DFT-r2SCAN run on Ca2Cu3TaO6(100) surface (C2/m) finished: surface energy σ = 0.77 J/m²
DFT-r2SCAN run on chalcopyrite zinc germanium phosphide(100) surface (I-42d) finished: surface energy σ = 0.98 J/m²
DFT-r2SCAN run on Sr2Th3Sn3C(0001) surface (P63/mcm), another cut of the same face finished: surface energy σ = 0.90 J/m²
DFT-r2SCAN run on Dy3(SeO3)4F(20-21) surface (P63mc) (remark: may be polar) finished: surface energy σ = 0.70 J/m²
r²SCAN+rVV10 run on Na5WSbSe8 (Fdd2), (151) surface finished: surface energy σ = 0.30 J/m²
r²SCAN+rVV10 run on wurtz-stannite Ag2CdGeS4(120) surface (remark: perhaps lowered by a distortion) finished: surface energy σ = 0.37 J/m²
r²SCAN+rVV10 run on Na2BiScTe4(001) surface (P2/m) finished: surface energy σ = 0.46 J/m²
DFT-r2SCAN run on NiAs-type nickel(II) telluride(10-11) surface finished: surface energy σ = 0.29 J/m²
DFT-r2SCAN run on Al8Sn5N8(0001) surface (P3m1) finished: surface energy σ = 0.35 J/m²
DFT-r2SCAN run on Si5O2N2(100) surface (P21) finished: surface energy σ = 1.59 J/m²
r²SCAN+rVV10 run on NaTl5Sr9O12 (P31m), (11-24) surface finished: surface energy σ = 0.57 J/m²
r²SCAN+U run on Cs2CrO4 (cesium chromate) (C2/m), (001) surface, ISPIN = 1 finished: surface energy σ = 0.15 J/m²
DFT-r2SCAN run on Sr2Ta2O7 (strontium pyrotantalate) (Fd-3m), (211) surface finished: surface energy σ = 1.18 J/m²
DFT-r2SCAN run on Co7Al(110) surface (Fm-3m) finished: surface energy σ = 2.62 J/m²
DFT-r2SCAN run on Gd8AgGa7O24(011) surface (P21/c) finished: surface energy σ = 1.35 J/m²
DFT-r2SCAN run on Zr4BN(001) surface (Imma) finished: surface energy σ = 1.81 J/m²